| crystal | symmetry | case | functional | remark | energy relative to the Cm ordering with 71% unlike pairs [meV atom⁻¹] |
|---|---|---|---|---|---|
| monoclinic AgCdInSe3 | #8 | Cm order with 57% unlike pairs | DFT (r2SCAN) | - | 5.314 |
| monoclinic AgHgInTe3 | #9 | - | B1WC | doubtful: it includes the strain energy of another functional's geometry | -3.121 |
| monoclinic SnPbGe3Si | #8 | Cm order with 57% unlike pairs | WC | doubtful: it includes the strain energy of another functional's geometry | 1.682 |
| monoclinic InAlBSb3 | #8 | Cm order with 57% unlike pairs | DFT-PBEsol | - | 6.209 |
| monoclinic BeCuGaSe3 | #8 | Cm order with 57% unlike pairs | hybrid DFT (HSE06) | - | 36.45 |
| monoclinic CuZnGaSe3 | #8 | Cm order with 57% unlike pairs | DFT (r2SCAN) | - | 30.20 |
| monoclinic AgZnAlSe3 | #9 | - | LDA+U | doubtful: it includes the strain energy of another functional's geometry | -0.498 |
| monoclinic AgCdGaTe3 | #9 | - | DFT-PBEsol | doubtful: it relaxed to a cell whose proportions differ from the given one's by over 8% | -0.763 |